First-principles data

[HLE17] NaIO3 (space group Pmn21): onset of strong absorption (10 per μm) = 3.126 eV, reflectance at 589 nm = 12.06 %, refractive index at 589 nm = 2.064, extinction coefficient at 589 nm = 0.000, refractive index at 193 nm = 1.525, extinction coefficient at 193 nm = 0.868 [experiment: NaIO3 (orthorhombic, Pnma): refractive index 1.74 (at 589 nm, greatest principal value)]
[DFT (PBEsol)] BeTe (beryllium telluride) (space group P4_2/mnm): onset of strong absorption (10 per μm) = 3.579 eV, reflectance at 589 nm = 25.38 %, refractive index at 589 nm = 3.030, extinction coefficient at 589 nm = 0.001, refractive index at 193 nm = 1.511, extinction coefficient at 193 nm = 2.705 [experiment: BeTe (F-43m): refractive index 2.65 (at 589 nm)]
[RS-DDH] Cl2 F2 In1 K1 (space group P4/mmm): onset of strong absorption (10 per μm) = 7.657 eV, reflectance at 589 nm = 3.958 %, refractive index at 589 nm = 1.497, extinction coefficient at 589 nm = 0.000, refractive index at 193 nm = 1.639, extinction coefficient at 193 nm = 0.000
[MS0] Rb2KIrO6 (space group Fm-3m): onset of strong absorption (10 per μm) = 1.555 eV, reflectance at 589 nm = 58.65 %, refractive index at 589 nm = 2.592, extinction coefficient at 589 nm = 3.489, refractive index at 193 nm = 2.188, extinction coefficient at 193 nm = 0.040
[r2SCAN meta-GGA] Ge2 Mg1 S2 Se1 (space group I4/mmm): onset of strong absorption (10 per μm) = 1.119 eV, reflectance at 589 nm = 49.91 %, refractive index at 589 nm = 4.621, extinction coefficient at 589 nm = 2.303, refractive index at 193 nm = 1.615, extinction coefficient at 193 nm = 1.788
[HSE06 hybrid DFT] Al2 Cu1 Na1 O4 (space group R-3m), (2,2) superlattice: onset of strong absorption (10 per μm) = 4.902 eV, reflectance at 589 nm = 8.112 %, refractive index at 589 nm = 1.796, extinction coefficient at 589 nm = 0.000, refractive index at 193 nm = 1.873, extinction coefficient at 193 nm = 0.347
[DD-RSH-CAM] delafossite YCuO2 (space group R-3m): onset of strong absorption (10 per μm) = 5.164 eV, reflectance at 589 nm = 10.77 %, refractive index at 589 nm = 1.977, extinction coefficient at 589 nm = 0.000, refractive index at 193 nm = 1.319, extinction coefficient at 193 nm = 1.246
[DFT-LDA] SrHfIrAl (space group F-43m): onset of strong absorption (10 per μm) = 1.230 eV, reflectance at 589 nm = 62.54 %, refractive index at 589 nm = 4.708, extinction coefficient at 589 nm = 4.206, refractive index at 193 nm = 1.204, extinction coefficient at 193 nm = 2.130
[DFT (PBEsol)] ScCuO2 (space group C2/m) (remark: doubtful: it relaxed to a cell whose proportions differ from the given one's by over 8%): onset of strong absorption (10 per μm) = 2.387 eV, reflectance at 589 nm = 25.00 %, refractive index at 589 nm = 3.000, extinction coefficient at 589 nm = 0.033, refractive index at 193 nm = 2.264, extinction coefficient at 193 nm = 0.983
[r2SCAN meta-GGA] Cs2HgTe2 (space group I4/mmm): onset of strong absorption (10 per μm) = 3.103 eV, reflectance at 589 nm = 14.44 %, refractive index at 589 nm = 2.226, extinction coefficient at 589 nm = 0.003, refractive index at 193 nm = 1.670, extinction coefficient at 193 nm = 1.228
[PBEsol+D3(BJ)] Li2SrPbSb2 (space group P-3m1): onset of strong absorption (10 per μm) = 0.858 eV, reflectance at 589 nm = 59.12 %, refractive index at 589 nm = 4.215, extinction coefficient at 589 nm = 3.747, refractive index at 193 nm = 0.938, extinction coefficient at 193 nm = 1.998
[HSE06 hybrid DFT] Ag1 Ga2 Na1 O4 (space group R-3m), (1,1) superlattice: onset of strong absorption (10 per μm) = 4.406 eV, reflectance at 589 nm = 13.44 %, refractive index at 589 nm = 2.158, extinction coefficient at 589 nm = 0.000, refractive index at 193 nm = 2.151, extinction coefficient at 193 nm = 1.421
[DFT (PBEsol)] BiNbO4 (bismuth orthoniobate) (space group C2): onset of strong absorption (10 per μm) = 3.470 eV, reflectance at 589 nm = 20.18 %, refractive index at 589 nm = 2.631, extinction coefficient at 589 nm = 0.000, refractive index at 193 nm = 1.999, extinction coefficient at 193 nm = 1.681
[r2SCAN meta-GGA] CsBC (space group P63/mmc): onset of strong absorption (10 per μm) = 1.032 eV, reflectance at 589 nm = 27.94 %, extinction coefficient at 589 nm = 1.022, extinction coefficient at 193 nm = 0.786
[r2SCAN meta-GGA] NaBC (space group P63/mmc): onset of strong absorption (10 per μm) = 1.639 eV, reflectance at 589 nm = 28.73 %, refractive index at 589 nm = 2.920, extinction coefficient at 589 nm = 1.010, refractive index at 193 nm = 2.298
[r2SCAN meta-GGA] Al1 Mg1 Nb1 O6 Sr1 (space group F-43m): onset of strong absorption (10 per μm) = 4.206 eV, reflectance at 589 nm = 14.18 %, refractive index at 589 nm = 2.208, extinction coefficient at 589 nm = 0.000, refractive index at 193 nm = 1.526, extinction coefficient at 193 nm = 0.775